Simulation summary

## Ir1 La1 O6 Sb1 (#149), (11-20) face, slab thickness = 7.9 Å
hybrid DFT (HSE06) results
net magnetic moment μ: 0.11 μB per atom

## La3Ga3Al (P-1), neutral Al-on-La antisite (next to 2 Al, 6 Ga and 4 La), 28-atom cell
r²SCAN+D4+SOC results
N(E) within ~0.4 eV of EF: 0.548 states/eV per atom

## In4 La1 Pd1 (#63)
DFT (PBEsol) results
elastic-constant Debye temperature TD: 231.2 K

## Pt4 Se10 Ti1 (#164), neutral selenium-on-platinum antisite (Se_Pt) (site 2 of 2), 45-atom host supercell, chemical potentials taken from the elemental phases
HSE06+D3(BJ) results
remark: doubtful: it includes the strain energy of another functional's geometry
E_f: 2.05 eV

## Pd12 Ti3 Y1 (#123)
DFT (LDA) results
N(E) within ~0.4 eV of EF: 0.250 states/eV per atom

## N1 Sn1 Ti2 (#194), substitutional lead on the tin site (Pb_Sn), 1/8 substitution
hybrid DFT (HSE06) results
substitution energy: 0.59 eV

## Hf1 Ni6 Zn1 (#187)
r²SCAN+rVV10 results
average volume per atom: 11.7 Å³ per atom

## Pt7Ni2 (P-31m), (11-20) surface, 7.1 Å film
DFT (r2SCAN) results
specific surface energy: 2.05 J/m^2

## As2 Pd8 Pt1 (#12), (110) face, slab thickness = 7.7 Å
hybrid DFT (HSE06) results
remark: doubtful: it includes the strain energy of another functional's geometry
specific surface energy: 1.28 J/m^2

## InGaSb2 (Pm), neutral Sb vacancy (site 2 of 6), 24-atom cell, from the pure elements
DFT (LDA) results
remark: doubtful: it includes the strain energy of another functional's geometry
E_f: 2.37 eV

## As1 Cd2 P3 Sn2 (#42)
MS-PBEl results
average volume per atom: 26.6 Å³ per atom

## Cu6 In1 O8 (#225), substitutional cadmium on the indium site (Cd_In), 1/4 substitution
DFT (r2SCAN) results
lattice parameter a: 9.132 Å
average distance from the dopant site to its 8 nearest neighbors: 2.319 Å
relative change in volume per atom: 0.070 %

## Au1 Sc1 Sn1 (#186), (10-10) face, slab thickness = 15.7 Å
hybrid DFT (HSE06) results
electron work function: 4.61 eV

## Cd1 O6 Sn1 W1 (#102), (100) face, slab thickness = 7.3 Å
GAM results
theoretical bandgap: 2.40 eV

## Bi1 Cu1 O3, (100)-cut slab, about 10 Å thick, orientation given in the ordered crystal's axes, with antimony in place of the outermost bismuth
DFT (PBEsol) results
average nearest-neighbor distance: 1.946 Å
thickness excluding van der Waals radii: 8.658 Å
separation between a replacement atom and the closest atom in the rest of the thin film: 2.000 Å

## Ge1 Mn3 Nb2 (#194)
DFT (r2SCAN) results
N(E) within ~0.4 eV of EF: 0.840 states/eV per atom
degree of spin polarisation around EF: 4.26 %
shear modulus (VRH average): 101.9 GPa
E_Hill: 243.3 GPa
c11: 285.7 GPa
c12: 29.95 GPa

## As1 Rh1 Te1 (#198)
PBEsol+DMFT results
theoretical bandgap: 0.71 eV

## SrNiO3 (Pm-3m), neutral Ni vacancy, 40-atom cell
DFT (r2SCAN) results
average outward relaxation of the first-neighbor shell around the defect: 0.167 Å
maximum host-atom displacement: 0.167 Å

## C1 Mo1 N2 Ta2 (#6)
DFT (r2SCAN) results
lattice parameter a: 5.176 Å
unit-cell parameter b: 2.889 Å
c: 5.233 Å
D_calc: 12.13 g/cm³
average nearest-neighbor distance: 2.072 Å
average distance from Mo to its 6 nearest neighbors: 2.159 Å

## Pb3 Yb1, (111)-cut slab, thickness t ≈ 8 Å
DFT (PBEsol) results
remark: doubtful
N(E) within ~0.2 eV of EF: 0.888 states/eV per atom

## Zn6SnO8 (Fm-3m)
TASK results
theoretical bandgap: 2.58 eV

## Mg1 S2 Se2 Zn3 (#25)
hybrid DFT (HSE06) results
effective mass of electrons: 0.18 m_0

## Cd1 Mg2 S3 Se1 Zn1 (#123)
rMS-RPBEl results
N(E) within ~0.4 eV of EF: 0.074 states/eV per atom

## Ag8 Pt1 (#139), substitutional lithium on the silver site (Li_Ag) (next to 10 Ag and 2 Pt), 1/24 substitution
DFT (r2SCAN) results
lattice parameter a: 8.626 Å
c: 4.080 Å
average distance from the dopant site to its 12 nearest neighbors: 2.857 Å
relative change in volume per atom: -0.629 %